First-principles data

According to r²SCAN+rVV10, the band of the O-H stretch of weakly hydrogen-bonded OH bonded to Si (the higher in wavenumber of 2 such; 3 modes per cell) at the reacting site before the step O-H* + Si(nPr)(OMe)3 → O-Si(nPr)(OMe)2* + MeOH on α-cristobalite SiO2(101) with 4.9 single silanols per nm² (1.6 nm² cell) (remark: not checked against measurements) has an infrared intensity per cell for polarization perpendicular to the surface of 11 km/mol.